* LiCdO2 (space group R-3m), (11-20)-oriented surface, 6.4 Å film: DFT-PBEsol E_vac − E_F 5.67 eV
* zincblende SiC: optB88-vdW K_0 212 GPa; vs experiment: bulk modulus = 225 GPa (β (3C), 298 K, from elastic constants)
* TiO2-II (space group Pbcn), (100)-oriented surface, 4.5 Å film: DFT (LDA) computed smallest valence-to-conduction band gap at the same k-point 3.113 eV; vs experiment: bulk TiO2 (anatase, I41/amd): smallest direct gap = 3.5 eV
* Hf2ZrCN2 (space group Pm): DFT-PBEsol mean density of states in a window of roughly ±0.4 eV centred on E_F 0.269 states/eV per atom, mixing energy relative to Hf2ZrN3 and Hf2ZrC3 in the P2/m structure -35.68 meV/atom
* rock-salt SrTe (space group Fm-3m), (110) surface, 14.0 Å film: DFT-PBEsol ionisation energy 4.18 eV
* Cd2Zn3S3Se2 (space group R3m): MACE-MPA-0+D3(BJ) (machine-learned potential) C44 16.43 GPa, ν (Hill average) 0.351, polycrystalline P-wave velocity 4.309 km s⁻¹, transverse elastic wave velocity in the polycrystal 2.064 km s⁻¹, Debye characteristic temperature from elastic data 242.7 K
* NbWS3Se (space group P3m1), neutral W_i center, under +2% of biaxial strain in the (0001) plane, 24-atom cell: PBE+D3(BJ) (remark: doubtful: the cells may differ in a second way, such as a distortion that only some of them made, so their differences needn't come from the stated change) max. displacement of host atoms 2.951 Å
* Si2GeC (space group P-4m2): DFT (LDA) (remark: doubtful: the cell and its end members may not have kept one structure) mixing energy relative to SiC and SiGe in the F-43m structure 408.7 meV/atom
* Pb2Sn2S3O, sheet: HSE06@PBE E_vac − E_CBM 2.33 eV
* Zr6Co4GeSi5 (space group Cm), Sc substituting for Zr (site 6 of 6), 8.33% Sc: DFT-PBEsol a-axis lattice constant 9.909 Å, b lattice parameter 3.832 Å, c lattice constant 12.90 Å, average bond length at the dopant site (15 nearest neighbors) 3.054 Å, volume change per atom 0.001 %
* Li2Te, (111) thin film, about 11 Å thick, with Na for the outermost Li: SCAN E_vac − E_CBM 0.84 eV
* B1 LaTe, (110)-oriented surface, 9.0 Å film: DFT (r2SCAN) mean nearest-neighbour (NN) spacing 3.175 Å, slab thickness d between the centres of the outermost atoms 7.149 Å, separation of the closest pair of atoms 3.096 Å
* ordered Sc0.5In0.5N (space group P3m1), (11-20)-oriented surface, 8.9 Å film: DFT-PBEsol E_vac − E_CBM 3.41 eV
* KAg2SbTe4 (space group I-42m), (100) surface, 7.3 Å film: DFT-PBEsol E_vac − E_CBM 3.81 eV
* W4S3O5, two-dimensional crystal: DFT-PBE (remark: doubtful) ionisation energy 5.21 eV
* ScInGa2O6 (space group R3), neutral Sc_In center, 40-atom cell, from the pure elements: SevenNet-l3i5 (machine-learned potential) defect formation energy -4.80 eV